[r2SCAN+rVV10] monoclinic CeSe2Cl2 [C2/m]: valence-band effective DOS at 300 K = 5.8e+20 cm⁻³, ΔE(VB1–VB2) = 0.56 eV
[r2SCAN] Li2Mg3PuO6 [C2/m]: valence-band effective DOS at 300 K = 3.6e+20 cm⁻³, VB1–VB2 splitting in the spin channel of the VBM = 0.10 eV, E_VBM − E_VBM(opposite spin) = 1.89 eV
[r2SCAN+U+rVV10] triclinic Rb2CoMnBr6 [P-1]: valence-band effective DOS at 300 K = 1e+20 cm⁻³, VB1–VB2 splitting in the spin channel of the VBM = 0.01 eV, E_VBM − E_VBM(opposite spin) = 0.08 eV
[r2SCAN+U] cubic NaCaFeAmO6 [F-43m]: valence-band effective DOS at 300 K = 6.1e+20 cm⁻³, VB1–VB2 splitting in the spin channel of the VBM = 0.02 eV, E_VBM − E_VBM(opposite spin) = 0.62 eV
[r2SCAN+rVV10] Cs2Np2VSe6 [C2/m]: valence-band effective DOS at 300 K = 4.9e+20 cm⁻³, VB1–VB2 splitting in the spin channel of the VBM = 0.04 eV, E_VBM − E_VBM(opposite spin) = 1.10 eV
[r2SCAN+U] MnIn(BF4)F2 [C2]: valence-band effective DOS at 300 K = 2.3e+20 cm⁻³, VB1–VB2 splitting in the spin channel of the VBM = 0.50 eV, E_VBM − E_VBM(opposite spin) = 0.24 eV
[r2SCAN+U] Li3Cr2(CO3)2(PO4)2 [P1]: valence-band effective DOS at 300 K = 4.8e+20 cm⁻³, VB1–VB2 splitting in the spin channel of the VBM = 0.13 eV, E_VBM − E_VBM(opposite spin) = 0.98 eV
[r2SCAN+rVV10] K3CrPu2Se6 [C2/m]: valence-band effective DOS at 300 K = 1.4e+19 cm⁻³, VB1–VB2 splitting in the spin channel of the VBM = 0.20 eV, E_VBM − E_VBM(opposite spin) = 1.26 eV
[r2SCAN] BaRuF6 [P-1]: valence-band effective DOS at 300 K = 1.6e+21 cm⁻³, E_VBM − E_VBM(opposite spin) = 0.72 eV
[r2SCAN+rVV10] rhombohedral Rb3Y3PuS8 [R-3m]: valence-band effective DOS at 300 K = 7.5e+19 cm⁻³, VB1–VB2 splitting in the spin channel of the VBM = 0.00 eV, E_VBM − E_VBM(opposite spin) = 0.47 eV
[r2SCAN+U] orthorhombic Cs2FeO4 [Pnma]: valence-band effective DOS at 300 K = 8.5e+20 cm⁻³, VB1–VB2 splitting in the spin channel of the VBM = 0.00 eV, E_VBM − E_VBM(opposite spin) = 0.56 eV
[r2SCAN] hexagonal Gd3CuGeS7 [P63]: valence-band effective DOS at 300 K = 5.4e+19 cm⁻³, VB1–VB2 splitting in the spin channel of the VBM = 0.00 eV, E_VBM − E_VBM(opposite spin) = 0.04 eV